1. monoclinic CaLaCoNbO6 [Pc]: HSE06 hybrid DFT theoretical E_g 3.8 eV
2. monoclinic RhAl2Si2 [C2/m]: r2SCAN meta-GGA hardening of the highest Raman-active phonon for 1% linear compression 19.8 1/cm